DFT results

rigid-ion Morse (force field) gives BaSrAl4O8 (P1) (remark: doubtful: the cell and its end members may not have kept one structure) an energy of mixing from SrAl2O4 and BaAl2O4 in the C2 structure of 3.373 meV/atom.